Crystal & Space group & System & Functional & Remark & Result \\
\hline
beta-Si3N4 & P63/m & P on Si's site next to interstitial O, charge 0, spin 1/2, about Cs symmetry, nucleus: P with 1 O at 1.49 Å and 3 N at 1.66 to 1.69 Å, part of the defect, 3.0 Å from the atom with the most spin & PBEsol on HSE06 geometries & - & net spin on the atom (in its Voronoi cell) -0.001 electrons \\
diamond cubic Si & Fd-3m & interstitial Zr, charge 0, spin 1, about C3v symmetry, nucleus: Si with 4 Si at 2.33 to 2.35 Å, 4.54 Å from the atom with the most spin, mean of 6 alike & DD-PBE0 on HSE06 geometries & the ground state is unsure; not fully relaxed & net spin on the atom (in its Voronoi cell) 0.009 electrons \\
monoclinic ZrO2 & P21/c & interstitial N, charge -2, spin 1/2, about C1 symmetry, nucleus: O with 3 Zr at 2.04 to 2.15 Å, 2.51 Å from the atom with the most spin & r2SCAN on HSE06 geometries & this charge is never the stable one & net spin on the atom (in its Voronoi cell) 0.046 electrons \\
4H-carborundum & - & Cu at the Si position (Cu$_{Si}$), 4H polytype, charge +1, spin 1, on the hexagonal site of Si, about C1 symmetry, nucleus: Si with 4 C at 1.86 to 1.89 Å, 1.86 Å from the atom with the most spin & DD-PBE0 on HSE06 geometries & - & net spin on the atom (in its Voronoi cell) 0.012 electrons \\
Si2N2O & Cmc21 & P on Si's site, charge 0, spin 1/2, about C1 symmetry, nucleus: Si with 1 O at 1.62 Å and 3 N at 1.71 to 1.73 Å, 3.02 Å from the atom with the most spin & HSE06 & this charge is never the stable one & net spin on the atom (in its Voronoi cell) 0.012 electrons; net s spin on the atom (in its PAW sphere) 0.003 electrons; net p spin on the atom (in its PAW sphere) 0.005 electrons; net d spin on the atom (in its PAW sphere) 0.002 electrons \\
wurtzite AlN & P63mc & N on Al's site, charge +3, spin 1/2, about Cs symmetry, nucleus: Al with 4 N at 1.88 to 1.91 Å, 4.77 Å from the atom with the most spin, mean of 2 alike & DD-PBE0 on HSE06 geometries & - & net spin on the atom (in its Voronoi cell) 0.000 electrons \\
alpha-quartz silicon(IV) oxide & - & C-F pair (C$_{Si}$–F$_{O}$), charge 0, spin 1/2, about C1 symmetry, nucleus: F with 1 Si at 1.58 Å, part of the defect, 2.85 Å from the atom with the most spin & r2SCAN on HSE06 geometries & - & net spin on the atom (in its Voronoi cell) 0.003 electrons \\
monoclinic HfO2 & P21/c & F on O's site next to N on O's site, charge -1, spin 1/2, on the O site with 4 Hf at a mean 2.20 Å and the O site with 3 Hf at a mean 2.08 Å, about C1 symmetry, nucleus: Hf with 6 O at 2.07 to 2.28 Å and 1 F at 2.17 Å, with the most spin & DD-PBE0 on HSE06 geometries & - & net spin on the atom (in its Voronoi cell) 0.272 electrons \\